DFT results

With hybrid DFT (HSE06), we obtain for Bi on the Cu site in delafossite copper aluminum oxide (R-3m, #166) (1 in every 13 substituted) a lattice constant a of 2.860 Å, a lattice constant c of 17.24 Å, a mean distance from the doped site to its 2 nearest neighbours of 2.201 Å and a change in volume per atom of 2.199 %.

Calculations on a slab cut parallel to the (10-11) plane of IrPd2Sn4 (~11 Å thick, indexed on the ordered crystal's axes, outermost Sn replaced by Ge) with hybrid DFT (HSE06) yield a work function of 4.5 eV.